First-principles data

| crystal | theory | work of separation [J/m²] | shortest distance across [Å] | interface dipole [eV] |
|---|---|---|---|---|
| Ba3MgNb2O9(01-11) with a NaBr(100) overlayer | r2SCAN+rVV10 | 0.977 | 2.65 | 0.712 |